Simulation summary

m-HfO₂ (010) slab in vacuum (P21/c, 6 cation layers), F substituted for O at 2 F per O, 1 O replaced per 26 Å² on each face by one-shot HSE06 on r²SCAN+rVV10 orbitals and geometries (remark: not checked against measurements; the k-mesh can miss a band edge) → electron affinity (EA) based on the bulk conduction band edge, averaged over the top and bottom surfaces 3.30 eV
free-standing (010) slab of polar orthorhombic (Pca21) Hf₀.₅Zr₀.₅O₂ with 6 cation layers, each surface takes up 2 O as peroxide per 27 Å² cell, polar direction c, Hf and Zr ordered in alternate layers by one-shot HSE06 on r²SCAN+rVV10 orbitals and geometries (remark: not checked against measurements; the k-mesh can miss a band edge) → electron affinity (EA) based on the bulk conduction band edge, averaged over the top and bottom surfaces 4.37 eV
free-standing (010) slab of polar orthorhombic (Pca21) ZrO₂ with 5 cation layers, polar c axis, bare surfaces by r²SCAN+rVV10 (remark: not checked against measurements; it may have no barrier to the lower form; only metastable; the k-mesh can miss a band edge) → E_EA from the bulk CB edge on the high-vacuum-level side of the film 3.30 eV, electron affinity χ of the lower-E_vac face, referenced to the bulk conduction band minimum 3.24 eV
a free-standing (100) film of 8 cation layers cut from anatase (I41/amd) TiO2, 2×1 cell, with 4 H2O taken up on each face per 72 Å² cell by r²SCAN+rVV10 (remark: not checked against measurements; sensitive to the arrangement of H; the k-mesh can miss a band edge) → electron affinity (EA) based on the bulk conduction band edge, averaged over the top and bottom surfaces 4.14 eV